Calculated properties

[PBEsol] Cu3Au-type TiZn3(111), 13.4 Å film: average nearest-neighbor distance ⟨d_NN⟩ = 2.658 Å, slab thickness between the outermost nuclei = 11.10 Å, min. internuclear distance = 2.611 Å
[PBEsol] PtNiGe2 in Pmn21, (100) surface, 3.6 Å film: average nearest-neighbor distance ⟨d_NN⟩ = 2.459 Å, slab thickness between the outermost nuclei = 2.783 Å, min. internuclear distance = 2.459 Å
[PBE] BeHg2Zn2Te5 in R3m, (11-20) surface, 6.6 Å film: average nearest-neighbor distance ⟨d_NN⟩ = 2.627 Å, slab thickness between the outermost nuclei = 5.199 Å, min. internuclear distance = 2.387 Å
[PBEsol] B2 WMo in Pm-3m, (110) surface, 13.3 Å film: average nearest-neighbor distance ⟨d_NN⟩ = 2.671 Å, slab thickness between the outermost nuclei = 11.00 Å, min. internuclear distance = 2.633 Å
[r2SCAN+D3(BJ)] 3R-GaSe, 2D form, 1 layer: average nearest-neighbor distance ⟨d_NN⟩ = 2.446 Å, height difference Δz between the highest and lowest atoms = 4.755 Å, length of lattice vector a = 3.752 Å
[r2SCAN] RbSbF6(11-20) in R-3, No. 148, 15.5 Å film: average nearest-neighbor distance ⟨d_NN⟩ = 2.023 Å, slab thickness between the outermost nuclei = 14.38 Å, min. internuclear distance = 1.883 Å
[PBEsol] HfWO4(010) in Pmmm, No. 47, 17.1 Å film: average nearest-neighbor distance ⟨d_NN⟩ = 1.991 Å, slab thickness between the outermost nuclei = 16.13 Å, min. internuclear distance = 1.894 Å
[r2SCAN] TiSiO4(100) in C2/m, No. 12, 4.4 Å film: average nearest-neighbor distance ⟨d_NN⟩ = 1.785 Å, slab thickness between the outermost nuclei = 3.084 Å, min. internuclear distance = 1.713 Å
[rVV10] PbSeO3 in P21/m, No. 11, 2D form, 1 layer: average nearest-neighbor distance ⟨d_NN⟩ = 1.859 Å, height difference Δz between the highest and lowest atoms = 2.703 Å, length of lattice vector a = 5.970 Å, lattice parameter b = 6.839 Å
[PBE] ordered Cd0.5Zn0.5Se0.5Te0.5(11-20) in R3m, No. 160, 4.4 Å film: average nearest-neighbor distance ⟨d_NN⟩ = 2.509 Å, slab thickness between the outermost nuclei = 2.660 Å, min. internuclear distance = 2.425 Å
[r2SCAN] orthorhombic ZnSb in Pbca, (001) surface, 12.1 Å film: average nearest-neighbor distance ⟨d_NN⟩ = 2.599 Å, slab thickness between the outermost nuclei = 10.19 Å, min. internuclear distance = 2.538 Å
[PBEsol] ordered Ga0.5Al0.5N(11-20) in R-3m, No. 166, 8.8 Å film: average nearest-neighbor distance ⟨d_NN⟩ = 1.963 Å, slab thickness between the outermost nuclei = 7.203 Å, min. internuclear distance = 1.914 Å